First-principles data

GGA-PBEsol run on NaCrMoS4 (P2/m) (remark: doubtful) finished: net magnetic moment = 0.22 μB per atom
LDA (VWN) run on CrVS4 (P-6m2), +0.75% biaxial strain in the (0001) plane finished: net magnetic moment = 0.00 μB per atom